Computed values

| Compound | System | Method | Remark | Si 2p BE (vs. E_F, calibrated to one measured line) [eV] |
|---|---|---|---|---|
| amorphous HfO2/amorphous SiO2 stack sandwiched between TiN(001) electrodes with 1.7 additional oxygen atoms/nm² | Si atom (bonded to 3 O at 1.64 to 1.65 Å and 1 N at 1.67 Å; bonded to the added N; 3.6 Å into the amorphous SiO2 from the electrode's outer plane) at N on O's site (2.1 Å into the amorphous SiO2 from the electrode's outer plane) in a stack | PBEsol ΔSCF on r2SCAN geometries | atoms' shifts narrowly missed their lab check; one small model of the interface; the stack has a lower, rebuilt form; the oxide's binding energies are probably too high | 101.83 |
| Ru(0001)/a-SiO2/Ru(0001) stack with 1.1 extra O atoms per nm² | Si atom (bonded to 3 O at 1.61 to 1.67 Å and 1 Si at 2.51 Å; 1.2 Å from the defect's centre; 3.5 Å into the amorphous SiO2 from the electrode's outer plane) at an O vacancy (3.8 Å into the amorphous SiO2 from the electrode's outer plane) in a stack | r2SCAN ΔSCF | atoms' shifts narrowly missed their lab check; one small model of the interface; the oxide's binding energies are probably too high | 102.00 |